Relaxed structures from a DFT study of these cases:
- Ir in place of one Al atom in the top plane of the Al-terminated RuAl(100) surface
- Ir in place of one Al atom 2.8 Å below the Al-terminated RuAl(100) surface
- Ir in place of one Al atom 5.8 Å below the Al-terminated RuAl(100) surface

They can include metastable forms, forms that only their symmetry keeps from distorting, and reference structures, such as a clean host or a free molecule. Many lattices were held, and may come from another functional. Learned potentials proposed many of the starting structures, and made any amorphous part.

A slab (39 Al, 1 Ir and 32 Ru atoms), relaxed in rev-vdW-DF2 with the first 24 atoms held:
72
Lattice="8.4615 0 0 0 8.4615 0 0 0 25.5" pbc="T T F"
Al 0 0 5.5
Al 4.231 0 5.5
Al 2.115 2.115 5.5
Al 6.346 2.115 5.5
Al 0 4.231 5.5
Al 4.231 4.231 5.5
Al 2.115 6.346 5.5
Al 6.346 6.346 5.5
Ru 2.115 0 6.996
Ru 6.346 0 6.996
Ru 0 2.115 6.996
Ru 4.231 2.115 6.996
Ru 2.115 4.231 6.996
Ru 6.346 4.231 6.996
Ru 0 6.346 6.996
Ru 4.231 6.346 6.996
Al 0 0 8.492
Al 4.231 0 8.492
Al 2.115 2.115 8.492
Al 6.346 2.115 8.492
Al 0 4.231 8.492
Al 4.231 4.231 8.492
Al 2.115 6.346 8.492
Al 6.346 6.346 8.492
Ru 2.114 0 9.986
Ru 6.348 0 9.987
Ru 0 2.115 9.987
Ru 4.231 2.117 9.987
Ru 2.116 4.231 9.987
Ru 6.346 4.231 9.987
Ru 0 6.346 9.987
Ru 4.231 6.344 9.987
Al 0 0 11.477
Al 4.231 0 11.46
Al 2.112 2.119 11.476
Al 6.349 2.119 11.476
Al 0 4.231 11.476
Al 4.231 4.231 11.478
Al 2.112 6.343 11.476
Al 6.349 6.343 11.476
Ru 2.115 0 12.963
Ru 6.346 0 12.963
Ru 0 2.125 12.974
Ru 4.231 2.116 12.963
Ru 2.105 4.231 12.975
Ru 6.356 4.231 12.975
Ru 0 6.336 12.975
Ru 4.231 6.346 12.963
Al 0 0.001 14.426
Al 4.231 0.001 14.403
Al 4.23 4.232 14.426
Al 2.094 2.137 14.46
Al 6.367 2.137 14.461
Al 0 4.231 14.487
Al 2.094 6.326 14.461
Al 6.367 6.326 14.461
Ru 2.141 0.001 15.915
Ru 6.32 0.002 15.915
Ru 4.23 2.091 15.915
Ru 4.23 6.373 15.915
Ru 0 2.102 16.068
Ru 2.129 4.232 16.068
Ru 6.331 4.232 16.068
Ru -0.001 6.361 16.068
Al 0 0.001 17.255
Al 0 4.232 17.304
Al 4.23 4.232 17.255
Al 2.228 2.004 17.36
Al 6.233 2.004 17.36
Al 2.227 6.46 17.36
Al 6.233 6.461 17.36
Ir 4.23 0.001 17.51

A slab (39 Al, 1 Ir and 32 Ru atoms), relaxed in rev-vdW-DF2 with the first 24 atoms held:
72
Lattice="8.4615 0 0 0 8.4615 0 0 0 25.5" pbc="T T F"
Al 0 0 5.5
Al 4.231 0 5.5
Al 2.115 2.115 5.5
Al 6.346 2.115 5.5
Al 0 4.231 5.5
Al 4.231 4.231 5.5
Al 2.115 6.346 5.5
Al 6.346 6.346 5.5
Ru 2.115 0 6.996
Ru 6.346 0 6.996
Ru 0 2.115 6.996
Ru 4.231 2.115 6.996
Ru 2.115 4.231 6.996
Ru 6.346 4.231 6.996
Ru 0 6.346 6.996
Ru 4.231 6.346 6.996
Al 0 0 8.492
Al 4.231 0 8.492
Al 2.115 2.115 8.492
Al 6.346 2.115 8.492
Al 0 4.231 8.492
Al 4.231 4.231 8.492
Al 2.115 6.346 8.492
Al 6.346 6.346 8.492
Ru 2.122 0 9.993
Ru 6.34 0 9.993
Ru 0 2.123 9.982
Ru 4.231 2.109 9.993
Ru 2.108 4.231 9.982
Ru 6.354 4.231 9.982
Ru 0 6.338 9.982
Ru 4.231 6.353 9.993
Al 0 0 11.427
Al 4.231 4.231 11.427
Al 4.231 0 11.507
Al 2.109 2.121 11.475
Al 6.352 2.121 11.475
Al 0 4.231 11.498
Al 2.109 6.34 11.475
Al 6.352 6.34 11.475
Ru 2.094 0 12.972
Ru 6.368 0 12.972
Ru 0 2.097 12.972
Ru 4.231 2.136 12.972
Ru 2.134 4.231 12.972
Ru 6.328 4.231 12.972
Ru 4.231 6.325 12.972
Ru 0 6.365 12.972
Al 0 0 14.478
Ir 4.231 0 14.452
Al 2.119 2.112 14.472
Al 6.342 2.112 14.472
Al 0 4.231 14.46
Al 4.231 4.231 14.478
Al 2.119 6.35 14.472
Al 6.343 6.35 14.472
Ru 2.097 0 16.044
Ru 6.365 0 16.044
Ru 0 2.108 16.03
Ru 4.231 2.134 16.044
Ru 2.122 4.231 16.03
Ru 6.339 4.231 16.029
Ru 4.231 6.327 16.044
Ru 0 6.353 16.029
Al 0 0 17.325
Al 4.231 0 17.282
Al 2.112 2.119 17.302
Al 6.349 2.119 17.302
Al 0 4.231 17.267
Al 4.231 4.231 17.325
Al 2.112 6.343 17.302
Al 6.35 6.343 17.302

A slab (39 Al, 1 Ir and 32 Ru atoms), relaxed in rev-vdW-DF2 with the first 24 atoms held:
72
Lattice="8.4615 0 0 0 8.4615 0 0 0 25.5" pbc="T T F"
Al 0 0 5.5
Al 4.231 0 5.5
Al 2.115 2.115 5.5
Al 6.346 2.115 5.5
Al 0 4.231 5.5
Al 4.231 4.231 5.5
Al 2.115 6.346 5.5
Al 6.346 6.346 5.5
Ru 2.115 0 6.996
Ru 6.346 0 6.996
Ru 0 2.115 6.996
Ru 4.231 2.115 6.996
Ru 2.115 4.231 6.996
Ru 6.346 4.231 6.996
Ru 0 6.346 6.996
Ru 4.231 6.346 6.996
Al 0 0 8.492
Al 4.231 0 8.492
Al 2.115 2.115 8.492
Al 6.346 2.115 8.492
Al 0 4.231 8.492
Al 4.231 4.231 8.492
Al 2.115 6.346 8.492
Al 6.346 6.346 8.492
Ru 2.12 0 9.985
Ru 6.341 0 9.985
Ru 0 2.12 9.985
Ru 4.231 2.105 9.989
Ru 2.105 4.231 9.989
Ru 6.357 4.231 9.989
Ru 0 6.342 9.985
Ru 4.231 6.357 9.989
Al 4.23 0 11.489
Ir 8.46 0.001 11.495
Al 2.122 2.123 11.492
Al 6.339 2.123 11.492
Al 0 4.231 11.489
Al 4.231 4.231 11.496
Al 2.121 6.34 11.492
Al 6.339 6.34 11.492
Ru 2.125 0.001 13.003
Ru 6.333 0.001 13.003
Ru 4.23 2.1 13
Ru 8.461 2.128 13.003
Ru 2.098 4.232 13
Ru 6.362 4.232 13
Ru -0.001 6.336 13.003
Ru 4.23 6.364 13
Al 4.229 0.002 14.513
Al 8.46 0.002 14.468
Al 2.121 2.125 14.483
Al 6.337 2.125 14.483
Al 4.229 4.233 14.472
Al 8.46 4.233 14.513
Al 2.121 6.341 14.483
Al 6.337 6.341 14.483
Ru 2.112 0.002 16.031
Ru 6.346 0.003 16.032
Ru 8.459 2.116 16.032
Ru 8.459 6.35 16.031
Ru 4.228 2.121 16.056
Ru 2.115 4.234 16.056
Ru 6.341 4.234 16.056
Ru 4.228 6.347 16.056
Al 4.228 0.003 17.306
Al 8.46 0.002 17.297
Al 2.109 2.114 17.303
Al 6.348 2.114 17.303
Al 4.228 4.234 17.31
Al 8.459 4.233 17.306
Al 2.109 6.353 17.303
Al 6.348 6.353 17.303
